GGA-PBE gives the potassium lithium sulfide KLi$_{2}$S$_{2}$ in I4/mmm a magnetic moment of 0.0 μB/atom.

r²SCAN+rVV10 predicts that BaCa$_{3}$As$_{2}$O in I4mm has a magnetic moment of 0.0 μB/atom.